Simulation summary

Compound; Case; Theory; Remark; Vineyard pre-exponential factor [THz]; Magnitude of the transition-state imaginary frequency ν‡ [THz]
Cu vacancy on Al-terminated θ-CuAl2(001); non-reconstructed surface, lowest-γ termination; r2SCAN; "not checked against measurements; its lowest form is Al vacancy plus Al on Cu's site"; 50; 1.3